crystal	system	method	remark	result
β-Si3N4(0001) with 6.0 NH2 and 6.0 NH per nm²	band of the symmetric N-H stretch of weakly hydrogen-bonded NH2 bonded to Si (6 modes per cell) at the reacting site before the step N-H* + HfBr4 → N-HfBr3* + HBr, 1.5 nm² cell	DFT-PBEsol	not checked against measurements	IR intensity per cell from the dynamic dipole normal to the surface 14 km/mol
a-InGaZnO₄ (6.9 OH/nm²)	band of the bend of OH bonded to two Zn (mixed with the bend of OH bonded to Ga; the higher in wavenumber of 2 such; one mode per cell) at the reacting site before the step O-H* + O-AlMe2* → (O)2AlMe* + CH4 (earlier: AlMe3 monomer binds at O-H and loses Me as CH4), 1.2 nm² surface cell	DFT-PBEsol	not checked against measurements; one small patch, and a learned potential made the glass; rough, from few k-points	absolute IR intensity A per cell (E ∥ surface, both directions summed) 57 km/mol
α-cristobalite SiO2(101) with 4.9 single silanols per nm²	band of the antisymmetric Sn-O stretch of OH bonded to Sn (one mode per cell) at the reacting site before the step Sn-O-H* + HfCl4 → Sn-O-HfCl3* + HCl (earlier: SnCl4 binds at O-H and loses Cl as HCl, then H2O replaces the grafted group's Cl with OH, releasing HCl (three times)), 1.6 nm² cell	rev-vdW-DF2	not checked against measurements	IR intensity per cell from the dynamic dipole normal to the surface 3.3 km/mol
H-terminated Si(110) (apart from the reaction site)	band of the Si-H stretch of SiH bonded to three Si (4 modes per cell) beside the reacting site before the step SnCl4(g) → SnCl3* + Cl* (at two bonded surface atoms (bare Si and bare Si)), 1.3 nm² surface cell	DFT-PBEsol	not checked against measurements; rough, from few k-points	absolute IR intensity A per cell (E ∥ surface, both directions summed) 280 km/mol